First-principles data

PET-OMat-S (machine-learned potential) predicts that MgCdNb₂S₇ (space group #5) has a volume of 26.0 Å³/atom.

vdW-DF-cx gives In₄SSe (space group #12) a volume of 26.9 Å³/atom.

GGA-PBEsol predicts that SnGe (space group #12) has a volume of 28.5 Å³/atom.

r2SCAN+rVV10 gives MnGa₄ (space group #229) (biaxial ε∥ = +1%, (001) plane) a volume of 17.3 Å³/atom.

PET-OMAD-S (machine-learned potential) predicts that Hf₂N₂S (space group #164) has a volume of 13.9 Å³/atom.

GGA-PBEsol predicts that Nb₆RhNi (space group #200) has a volume of 16.3 Å³/atom.

GGA-PBEsol gives Sc₂YAl₂N₅ (space group #160) (biaxial ε∥ = -1.5%, (0001) plane) a volume of 10.4 Å³/atom.

r²SCAN predicts that MgZr2Al (space group P4/mmm) has a volume of 20.9 Å³/atom.